According to DFT-PBEsol, Ti3IrCo2 (P-3m1) has a magnetic moment of 0.4 μB/atom. At the DFT-PBEsol level, Co3B2 (Imma) (on the lattice of Ir3B2) shows a magnetic moment of 0.3 μB/atom. According to DFT (LDA), NaCl-type NpS (+0.8% (001) biaxial strain) has a magnetic moment of 1.8 μB/atom. At the PBEsol+SOC level, Mn$_2$NbHf (P4/mmm) shows a magnetic moment of 0.1 μB/atom.